- Mg2CdCuS4 (magnesium cadmium copper sulfide) (space group R3m): DFT (LDA) volume 16.9 Å³/atom
- NiZnSi (nickel zinc silicide) (space group Pmmm), on the lattice of NiZnGa: DFT (r2SCAN) density of states within about 0.2 eV of the Fermi level 0.441 states/eV per atom, mean Fermi velocity 6.279 10⁵ m/s, largest spin moment on one atom 0.000 μB
- GaAl2P2As (space group I-4m2): DFT-PBEsol lowest optical phonon at the zone centre (negative if imaginary) 90.75 cm⁻¹, mean electronic relative permittivity 9.563, mean lattice thermal conductivity at 300 K 37.39 W/(m K), lattice thermal conductivity across the c axis at 300 K 41.63 W/(m K), mean lattice thermal conductivity at 300 K with a single isotope of each element 38.13 W/(m K), long-wavelength refractive index (mean over directions) 3.092
- Pb2MgSnSe4 (lead magnesium tin selenide) (space group P2/m), +1.5% uniaxial strain along [010]: DFT (r2SCAN) lattice constant a 7.282 Å, lattice constant b 4.280 Å, lattice constant c 7.331 Å, density 6.734 g/cm³, mean distance to the nearest neighbour 2.918 Å, shortest distance from Se to its first shell of neighbours 2.825 Å